Simulation summary

When K2(HCO3)F·H2O [P21/m] is calculated with DFT (r2SCAN), the electrons per atom (filled shells, K 3p) is 6.0, the band centre from the valence band top (filled shells, K 3p) is -11.09 eV, the electrons per atom (filled shells, H 1s) is 0.4, the band centre from the valence band top (filled shells, H 1s) is -6.69 eV, the electrons per atom (filled shells, C 2p) is 1.5 and the band centre from the valence band top (filled shells, C 2p) is -5.47 eV.